First-principles data

Within DFT-PBE, Co2AgCu2 (space group C2/m) is found to have a magnetic moment of 0.66 μ_B/atom.
Within vdW-DF, a thin film exposing the (100) face of CoCuAl (around 7 angstroms thick, outermost aluminum swapped out for indium) is found to have a magnetic moment of 0.17 μ_B/atom.
Fe2PtPd(110) (space group Pmmm) (8.7 Å thick layer) was studied in WC, where its magnetic moment equals 1.70 μ_B/atom.
YMoSe3 (space group P3m1) was studied in rSCAN, where its magnetic moment equals 0.39 μ_B/atom.
Within vdW-DF2, a thin film exposing the (100) face of VO2 (around 11 angstroms thick, outermost oxygen swapped out for selenium) is found to have a magnetic moment of 0.35 μ_B/atom.
RhCo(100) (space group C2/m) (4.2 Å thick layer) was studied in DFT-PBEsol, where its magnetic moment equals 1.32 μ_B/atom.
Within DFT-r2SCAN, FeCo2Pt(110) (space group Pmmm) (6.3 Å thick layer) is found to have a magnetic moment of 1.79 μ_B/atom.
Within rSCAN, FeMo (space group Pm-3m) is found to have a magnetic moment of 1.07 μ_B/atom.
A thin film exposing the (101) face of CuO (around 8 angstroms thick, outermost oxygen swapped out for selenium) was studied in AM05, where its magnetic moment equals 0.04 μ_B/atom.
A two-dimensional (2D) nanosheet of 1T-CrTe2 (2 monolayers) was studied in DFT (LDA), where its magnetic moment equals 0.81 μ_B/atom.
MnNbP2(10-10) (space group P-3m1) (8.6 Å thick layer) was studied in DFT-PBE, where its magnetic moment equals 0.74 μ_B/atom.
A thin film exposing the (100) face of TiSi (around 7 angstroms thick, outermost titanium swapped out for vanadium) was studied in WC, where its magnetic moment equals 0.05 μ_B/atom.